Computed values

At the r²SCAN+rVV10 level, a shorted Ir(110)/t-Hf0.5Zr0.5O2(100) (P42/nmc)/Ir(110) capacitor (8 cation planes thick, ordered alloy, clamped to the polar phase's lattice, pseudocubic indices, fourfold axis in the plane along the polar phase's long axis, fcc Ir strained to fit the film, abrupt single-domain model) (remark: not checked against measurements) shows an energy measured from that of the same MIM capacitor with a polar film of 58 meV per formula unit and a ΔE_interfaces+field relative to the polar capacitor of -0.05 J/m^2.